A vanadium-for-Al substitution in monoclinic ordered Sc0.125Al0.875N [Cm] (ordered alloy, Wyckoff position 2a, coordinated by 4 N at an average distance of 1.91 Å) was studied in hybrid DFT (HSE06), where its minimum V–N interatomic distance in charge state -1 equals 2.00 angstrom, its off-center displacement of V (charge state -1) equals 0.12 angstrom, its minimum V–N interatomic distance in charge state -2 equals 2.11 angstrom and its off-center displacement of V (charge state -2) equals 0.15 angstrom.